DFT results

transition-state theory on optB88-vdW//r²SCAN+rVV10 gives the reaction O-H* + SiH2(NEt2)2 → O-SiH2(NEt2)* + HNEt2 (SiH2(NEt2)2 = bis(diethylamino)silane) on amorphous SiO2 with 4.1×10¹⁴ OH/cm² (1.45 nm² cell, gas at 10 Pa) (remark: not checked against measurements; one patch of a glass that a learned potential made; the reference surface relaxed to a lower form; the slab has a lower form) a log10 of the first-order rate constant for desorption of the gaseous product in s⁻¹ at 250 °C of 11.2.